DFT results

Ti2CS (P63/mmc), Hf substituting for Ti, 1 in 16; PBEsol; density of states within about 0.4 eV of the Fermi level: 0.290 states/eV per atom
hexagonal MgGa$_{3}$ (P6$_{3}$/mmc), cadmium-for-magnesium substitution, 1 in 6; SCAN; density of states within about 0.4 eV of the Fermi level: 0.387 states/eV per atom